DFT results

| Formula | Symmetry | Case | Theory | Remark | Result |
|---|---|---|---|---|---|
| zinc-blende gallium monoarsenide | F-43m | Si_As–Va_Ga, charge -1, spin 1/2, about Cs symmetry, nucleus: Ga with 4 As at 2.45 to 2.47 Å, 2.46 Å from the atom with the most spin, mean of 2 alike | PBEsol on HSE06 geometries | this charge is never the stable one; not a gapped ground state in this method | spin density integrated over the atom's Voronoi cell 0.016 electrons |
| baddeleyite-type hafnium dioxide | - | Ba_Hf–Ta_Hf, charge -2, spin 1/2, about C1 symmetry, nucleus: Hf with 7 O at 2.05 to 2.25 Å, 3.49 Å from the atom with the most spin | HSE06 | - | spin density integrated over the atom's Voronoi cell 0.003 electrons; d-orbital spin population in the atom's PAW sphere 0.003 electrons |
| elemental silicon-I | - | Ti_i center, charge 0, spin 1, about C3v symmetry, nucleus: Si with 4 Si at 2.33 to 2.36 Å, 4.8 Å from the atom with the most spin, mean of 3 alike | DD-PBE0 on HSE06 geometries | the ground state is unsure | spin density integrated over the atom's Voronoi cell 0.010 electrons |
| hexagonal lanthanum(III) oxide | - | F_O–Zr_La, charge +1, spin 1/2, on the O site with 6 La at a mean 2.73 Å, about C1 symmetry, nucleus: La with 7 O at 2.37 to 2.97 Å, 3.57 Å from the atom with the most spin | DD-PBE0 on HSE06 geometries | - | spin density integrated over the atom's Voronoi cell 0.068 electrons |
| 3C-SiC | F-43m | C on Si's site next to interstitial H, 3C polytype, charge 0, spin 1/2, about C3v symmetry, nucleus: Si with 4 C at 1.87 to 1.95 Å, 3.06 Å from the atom with the most spin, mean of 6 alike | PBEsol on HSE06 geometries | - | spin density integrated over the atom's Voronoi cell 0.016 electrons |
| diamond-cubic Ge | Fd-3m | Co on Ge's site, at the measured lattice, charge 0, spin 1/2, about C3v symmetry, nucleus: Ge with 4 Ge at 2.44 to 2.46 Å, 3.99 Å from the atom with the most spin, mean of 3 alike | PBEsol on HSE06 geometries | another electronic state than HSE06's; may be spin-contaminated | spin density integrated over the atom's Voronoi cell 0.010 electrons |
| HfZrO4 | Pc | C on O's site next to W on Hf's site, polar orthorhombic phase, Hf and Zr in alternate (001) planes, charge -1, spin 1/2, on the O site with 1 Hf and 2 Zr at a mean 2.11 Å, about C1 symmetry, nucleus: Hf with 7 O at 2.03 to 2.28 Å, 3.75 Å from the atom with the most spin | HSE06 | - | spin density integrated over the atom's Voronoi cell 0.003 electrons; d-orbital spin population in the atom's PAW sphere 0.003 electrons |
| tetragonal rutile tin(IV) oxide | - | Ag_Sn center, charge -1, spin 1, about D2h symmetry, nucleus: Sn with 6 O at 2.02 to 2.08 Å, 3.19 Å from the atom with the most spin, mean of 2 alike | r2SCAN on HSE06 geometries | - | spin density integrated over the atom's Voronoi cell 0.000 electrons |
| α-quartz SiO2 | P3221 | Hg on Si's site, charge -1, spin 1/2, about C2 symmetry, nucleus: Hg with 4 O at 1.98 to 2.20 Å, part of the defect and with the most spin | r2SCAN on HSE06 geometries | - | spin density integrated over the atom's Voronoi cell 0.225 electrons |
| monoclinic zirconium oxide | P21/c | F_O–Ti_Zr, charge 0, spin 1/2, on the O site with 3 Zr at a mean 2.09 Å, about C1 symmetry, nucleus: Zr with 7 O at 2.07 to 2.26 Å, 3.41 Å from the atom with the most spin | r2SCAN on HSE06 geometries | - | spin density integrated over the atom's Voronoi cell 0.007 electrons |
| beta-gallia | C2/m | N_O–S_O, charge 0, spin 1/2, on the O site with 3 Ga at a mean 1.91 Å and the O site with 3 Ga at a mean 1.87 Å, about C1 symmetry, nucleus: Ga with 4 O at 1.83 to 1.86 Å, 3.29 Å from the atom with the most spin | PBEsol on HSE06 geometries | this charge is never the stable one | spin density integrated over the atom's Voronoi cell -0.001 electrons |
| zinc-blende gallium monophosphide | - | Li_Ga center, charge -1, spin 1/2, about C3v symmetry, nucleus: P with 4 Ga at 2.36 to 2.38 Å, 3.75 Å from the atom with the most spin, mean of 3 alike | HSE06 | - | spin density integrated over the atom's Voronoi cell 0.051 electrons; site-projected net spin of s character (PAW sphere) 0.002 electrons; spin-up minus spin-down p occupation in the atom's PAW sphere 0.032 electrons |
| wurtzite gallium mononitride | - | B_Ga–Mn_Ga, charge 0, spin 2, about C1 symmetry, nucleus: Mn with 4 N at 1.98 to 2.00 Å, part of the defect and with the most spin | PBEsol on HSE06 geometries | - | spin density integrated over the atom's Voronoi cell 3.583 electrons |